First-principles data

CHGNet 0.3.0 (machine-learned potential) predicts that GdNbO<sub>4</sub> [P2/c] has a lowest zone-centre optic mode frequency (negative when imaginary) of 87.70 cm^-1.

DFT-PBEsol predicts that AuSbF<sub>6</sub> [R-3] has a formation energy from the elements of -1.73 eV per atom.